Computed values

Calculations on a bilayer of H-WSTe (S-W-Te from the bottom) on WSe2 sliding from AbA BaB to AbA CbC stacking (sites lettered from the bottom, anions in capitals, strained to a common lattice) with rev-vdW-DF2 (remark: not checked against measurements) yield an a-axis lattice constant of 3.322 Å, a change in electrostatic potential difference across the slab (vacuum above minus vacuum below) of -36.8 mV and a switchable 2D polarization (half the absolute change in out-of-plane dipole moment per unit area) of 0.163 pC/m.
Calculations on a bilayer of H-MoSTe (S-Mo-Te from the bottom) on MoSe2 sliding from AbA BaB to AbA CbC stacking (sites lettered from the bottom, anions in capitals, strained to a common lattice) with LDA (remark: not checked against measurements) yield an a-axis lattice constant of 3.268 Å, a change in electrostatic potential difference across the slab (vacuum above minus vacuum below) of -61.0 mV, a switchable 2D polarization (half the absolute change in out-of-plane dipole moment per unit area) of 0.270 pC/m, an E_barrier for sliding from AbA BaB of 24.82 meV per unit cell, an interlayer sliding barrier per unit area starting from the AbA BaB configuration of 2.684 meV/Å² and a sliding barrier ΔE from the AbA CbC state of 11.20 meV per unit cell.